| Formula | Symmetry | System | Functional | Result |
|---|---|---|---|---|
| AlC₂GeTi₄ | P6̄m2 | (0001) in-plane biaxial strain of +2.4% | r2SCAN+rVV10 | density of states within about 0.2 eV of the Fermi energy 0.375 states/eV per atom |
| famatinite Cu3SbS4 | I-42m | +1% biaxial strain in the (001) plane | r2SCAN meta-GGA | density of states within about 0.2 eV of the Fermi energy 0.152 states/eV per atom; strain-induced change in total energy 0.955 meV/atom; mean in-plane stress (negative in compression) 0.806 GPa |
| Ta2AsP | Imm2 | -3% biaxial strain in the (001) plane, other dimensions held | DFT (PBE) | density of states within about 0.2 eV of the Fermi energy 0.130 states/eV per atom; strain-induced change in total energy 48.80 meV/atom; mean in-plane stress (negative in compression) -16.53 GPa |
| PdTe2 | P-3m1 | at 4 GPa | DFT (PBEsol) | density of states within about 0.2 eV of the Fermi energy 0.458 states/eV per atom; average electron speed at the Fermi level 7.193 10⁵ m/s |